Crystal & Symmetry & System & Method & Remark & Surface energy [J/m²] \\
\hline
Al6 Fe6 Hf1(001) surface & Immm & - & r2SCAN & - & 2.13 \\
B2 MnNi & Pm-3m & (111) surface & r2SCAN & - & 2.27 \\
Al2 Ga1 Mn1(112) surface & P4$_2$/mnm & - & r2SCAN & perhaps lowered by a distortion & 1.36 \\
Co8 Nb1 Zr3(10$\bar{1}$4) surface & R3m & - & r2SCAN & - & 2.42 \\